First-principles data

| Formula | Space group | Case | Functional | Remark | Result |
|---|---|---|---|---|---|
| Ti3RuCN3 | Pmm2 | - | HSE06 | - | DOS within ~0.2 eV of EF 0.149 states/eV per atom |
| GaAlP2 | R3m | (0001) plane strained biaxially by +0.75% | GFN1-xTB (tight binding) | - | V/N 22.1 Å^3/atom |
| PbLu2O4 | Cmcm | - | r²SCAN+rVV10 | - | directionally averaged hole effective mass (harmonic mean) 0.946 mₑ |
| Mn2Ge | P63/mmc | applied [0001]–[11-20] shear of +3% | PBEsol | without LO-TO splitting | top zone-centre optical mode 306 1/cm |
| TiMoCN | R-3m | - | HSE06 | - | calculated VBM–CBM gap 0.00 eV |
| Mg4Nb2O9 | P63/m | - | r²SCAN | - | lowest optical-branch frequency at the BZ center (negative for an imaginary mode) -142.5 1/cm; mean electronic dielectric constant ε∞ 3.648; n∞ (orientational average) 1.910; birefringence Δn (ne − no) -0.134 |
| TaMo4 | P-1 | - | optB88-vdW | - | DOS within ~0.4 eV of EF 0.536 states/eV per atom |
| CsRbNa2Ti2O6 | Amm2 | +2.4% uniaxial strain along [100] | PBE0-1/3 | - | calculated VBM–CBM gap 6.88 eV |
| iridium monoboride | P63/mmc | - | r²SCAN | - | V/N 10.4 Å^3/atom |
| GeSi5N8 | F-43m | under uniaxial strain of +0.8% in the [111] direction | r²SCAN | - | strain energy per atom 1.245 meV atom⁻¹; uniaxial stress (tension positive) 5.845 GPa |
| Lu2SSeH2 | P-3m1 | - | HISS+SOC | - | calculated VBM–CBM gap 3.18 eV |
| Ca4YScSe6 | C2/m | - | MACE-MPA-0 (machine-learned potential) | - | E_form -1.89 eV atom⁻¹ |
| NaLiSe | R-3m | - | SCAN | doubtful: it includes the strain energy of another functional's geometry | E_form -1.19 eV atom⁻¹ |
| TaB2F8 | C2/m | - | r²SCAN+rVV10 | without LO-TO splitting | top zone-centre optical mode 1272 1/cm |
| BaPb2Te3 | Immm | - | HSE06 | - | V/N 37.7 Å^3/atom |
| PtRhCuAl3 | Pmm2 | - | HSE06 | - | calculated VBM–CBM gap 0.00 eV |
| Mo2Ti3Mn | R-3m | in the Ta2Ti3Mn lattice | PBEsol | without LO-TO splitting | top zone-centre optical mode 398 1/cm |
| Zn3Se2S | Cmc21 | - | HSE06 | - | calculated VBM–CBM gap 2.80 eV |
| Sc2Ag3 | I4/mmm | pressure: 5 GPa | HSE06 | - | calculated VBM–CBM gap 0.00 eV |
| Be4ZnCd3Se8 | P1 | - | MACE-MPA-0 (machine-learned potential) | - | polycrystalline shear wave velocity 2.374 km/s; Debye temperature ΘD from the average sound velocity 280.2 K |
| ScTa3Zr2 | P-62m | - | r²SCAN+SOC | - | V/N 20.5 Å^3/atom |
| W4Se5Te3 | P3m1 | +3% uniaxial strain along [1-100], other dimensions held | r²SCAN+rVV10 | - | strain energy per atom 10.53 meV atom⁻¹; uniaxial stress (tension positive) 4.854 GPa |
| Sn3Ge2 | Imm2 | pressure: 1 GPa | r²SCAN | without LO-TO splitting | top zone-centre optical mode 239 1/cm |
| In2Al2PSb3 | P-4m2 | - | PBEsol | - | lowest optical-branch frequency at the BZ center (negative for an imaginary mode) 44.05 1/cm |